{"compound": "amorphous InGaZnO4 cooled from the melt at 270 K/ps", "system": "O atom (bonded to 2 In and 1 Ga; to 3 In and 1 Ga without the defect; 3.39 Å from the defect) at interstitial H (charge +1; as a hydroxyl; nearest metals Ga at 2.5 Å, In at 2.7 Å, Zn at 3.0 Å, In at 3.2 Å and Ga at 3.6 Å)", "method": "HSE06 on r2SCAN geometries", "remark": "such values missed their lab check; a learned potential made the glass; the sign means little, as η is near 1", "quadrupole coupling C_Q of ¹⁷O [MHz]": -4.86}